Simulation summary

At the DFT (r2SCAN) level, Ce2Ru2Tl (space group Cmmm, No. 65) shows a bulk modulus K of 97 GPa.